Task: estimate the HSE06 on r2SCAN geometries result for a Ga atom (bonded to 5 O; 3.02 Å from the defect) at interstitial H (charge +1; as a hydroxyl; nearest metals In at 2.6 Å, In at 2.7 Å, Ga at 3.0 Å, Ga at 3.0 Å and Zn at 3.4 Å) in amorphous InGaZnO₄ (remark: such values missed their lab check; a learned potential made the glass).
Answer: quadrupole coupling C_Q of ⁷¹Ga 13.8 MHz